crystal  case  functional  remark  ¹H Fermi contact hyperfine coupling [MHz]  ¹H HFCC (smallest-magnitude principal component) [MHz]  ¹H HFCC (intermediate-magnitude principal component) [MHz]  ¹H hyperfine interaction along the principal axis of strongest coupling [MHz]
a-InGaZnO4 (low density, 4.75 g/cc)  H atom (neighbours Zn at 1.80 Å (which has 3 O), In at 1.95 Å (5 O), Zn at 2.07 Å (3 O); nearest O at 2.66 and 2.77 Å; H at 2.17 Å) at an O vacancy holding two H (charge +1; as two H on metals; the missing O was bonded to 1 In and 3 Zn; nearest metals Zn at 1.8 Å, In at 2.0 Å, Zn at 2.1 Å, Zn at 3.0 Å and Zn at 3.1 Å)  r²SCAN  a learned potential made the glass; the structure isn't a minimum in HSE06; this form is never the stable one in HSE06  171  166  169  177